Q: What does DFT-LDA give for Te substituting for Br (site 3 of 6) in RbGaBr6 (space group P1) (1 in 18) (remark: doubtful: it includes the strain energy of another functional's geometry)?
A: The substitution energy is 2.75 eV.

Task: estimate the GGA-PBEsol result for Sb substituting for Se in Pb3S2Se (space group C2/c) (1 in 6) (remark: doubtful).
Answer: substitution energy 1.67 eV

Q: What does r²SCAN give for a Ge-for-Si substitution (Ge_Si) in cubic perovskite SrSiO₃ (1 in 8)?
A: The substitution energy is 2.83 eV.

Task: estimate the WC result for a Sb-for-Se substitution (Sb_Se) (site 1 of 4) in Zn₃In₂Se₆ (space group R3, no. 146) (1 in 18) (remark: doubtful: it includes the strain energy of another functional's geometry).
Answer: substitution energy 2.06 eV

Task: estimate the GGA-PBEsol result for a P-for-Se substitution (P_Se) (10-fold site) in Sr₂Bi₂O₂Se₃ (space group C2/m, no. 12) (1 in 9).
Answer: substitution energy 1.92 eV

Task: estimate the HSE06+D3(BJ) result for an As-for-Te substitution (As_Te) (next to 2 Mo and 1 W) in ordered W₀.₂₅Mo₀.₇₅Se₁.₂₅Te₀.₇₅ (space group P1, no. 1) (1 in 6) (remark: doubtful: it includes the strain energy of another functional's geometry).
Answer: substitution energy 0.82 eV

Task: estimate the vdW-DF2 result for an I-for-Te substitution (I_Te) (site 1 of 2) in Y₈GeP₃Te₄ (space group R-3m, no. 166) (1 in 8) (remark: doubtful: it includes the strain energy of another functional's geometry).
Answer: substitution energy 0.70 eV

Task: estimate the rev-vdW-DF2 result for a Br-for-N substitution (Br_N) in Ge₂N₂O (space group Cmc2₁, no. 36) (1 in 16) (remark: doubtful: it includes the strain energy of another functional's geometry).
Answer: substitution energy 3.34 eV

Task: estimate the GGA-PBEsol result for a W-for-In substitution (W_In) in AgInSe₂ (space group R-3m, no. 166) (1 in 7).
Answer: substitution energy 1.78 eV

Q: What does SevenNet-0 (machine-learned potential) give for a Zn-for-Co substitution (Zn_Co) (site 1 of 2) in Fe₅Co₃B₈ (space group Cm, no. 8) (1 in 6)?
A: The substitution energy is 1.48 eV.

Task: estimate the r²SCAN result for Zn substituting for Au in CsCl-type CsAu (space group Pm-3m) (1 in 16) (remark: doubtful).
Answer: substitution energy 1.49 eV

Q: What does DFT-LDA give for an Al-for-Zn substitution (Al_Zn) in Zn₂MnPN₄ (space group Fmm2, no. 42) (1 in 8) (remark: doubtful: it includes the strain energy of another functional's geometry)?
A: The substitution energy is -2.49 eV.